Simulation summary

When PrRh2Sn4 in Pnma is calculated with r²SCAN, the states at the Fermi level is 0.30 per eV per atom.
When RbAgPuSe2S in P21/m is calculated with r2SCAN+rVV10, the states at the Fermi level is 0.24 per eV per atom.